We ran HISS on the neutral Mn$_{\mathrm{Bi}}$ defect (site 2 of 2) in rhombohedral Bi$_2$MnGeS$_6$ (R3, no. 146) (30-atom supercell) (remark: not the ground state; doubtful: the cells may differ in a second way, such as a distortion that only some of them made, so their differences needn't come from the stated change) and found that its calculated widest gap near the Fermi level is 0.704 eV, its calculated gap between filled and empty levels is 0.212 eV, its net spin moment of the cell is 19 μB and its largest spin moment on one atom is 4.575 μB.